formula & symmetry & system & functional & result \\
\hline
CdMg$_{2}$ZnTe$_{4}$ & Pmm2 & - & r2SCAN meta-GGA & hole effective mass (harmonic mean over directions) 0.336 mₑ; mixing energy relative to CdZn$_{3}$Te$_{4}$ and CdMg$_{3}$Te$_{4}$ in the Pmm2 structure 8.002 meV atom⁻¹ \\
In3Ga3B2As8 & Pm & Si substituting for In (site 1 of 3), 1 in 6 & HSE06 hybrid DFT & calculated gap between the highest occupied and lowest unoccupied levels 0.000 eV \\